DFT results

* α-cristobalite SiO2(101) with 4.9 single silanols per nm², reaction O-HfBr3* + H → O-HfBr2* + HBr (ligand's removal by a hydrogen atom; following O-H* + HfBr4 → O-HfBr3* + HBr; the grafted Hf is bonded to one O and one OH of the surface), 1.63 nm² cell: r²SCAN+rVV10 TS distance between the H and Br atoms that become bonded 1.51 Å, d(Hf–Br) at the TS (bond cleaved) 3.02 Å, lower bound on the imaginary frequency of the transition state 48 cm⁻¹